Within r2SCAN+rVV10, orthorhombic NaB₃H₈ [Pmn2₁] is found to have a calculated band-gap energy of 6.12 eV.
TlDySe2 [R-3m] was studied in HSE06 (remark: 4f levels left out), where its calculated band-gap energy equals 1.78 eV.
ilmenite-type ZnSiO₃ [R-3] was studied in r2SCAN, where its calculated band-gap energy equals 4.72 eV.
cubic Ba₂NiUO₆ [Fm-3m] was studied in HSE06, where its calculated band-gap energy equals 3.18 eV.
Within r2SCAN, CaLaCoNbO6 [Pc] is found to have a calculated band-gap energy of 1.45 eV.
Within HSE06, orthorhombic NaTlS₃ [Cmc2₁] is found to have a calculated band-gap energy of 1.31 eV.
Within HSE06, tetragonal Ba₅Sb₃H [I4/mcm] is found to have a calculated band-gap energy of 1.24 eV.
Experimentally, Cu3TaSe4 (P-43m) has a band gap of 2.35 eV (sulvanite). Within HSE06, sulvanite-type Cu3TaSe4 [P-43m] is found to have a calculated band-gap energy of 2.43 eV.
rhombohedral AlSiP [R3m] was studied in r2SCAN, where its calculated band-gap energy equals 1.38 eV.
tetragonal La₃Nb₂N₆ [I4/mmm] was studied in r2SCAN, where its calculated band-gap energy equals 0.00 eV.
Within HSE06, rhombohedral Ag₂Zn(CO₃)₂ [R-3] is found to have a calculated band-gap energy of 3.18 eV.
Within PBEsol, tetragonal Pt₅InSi [P4/mmm] is found to have a calculated band-gap energy of 0.00 eV.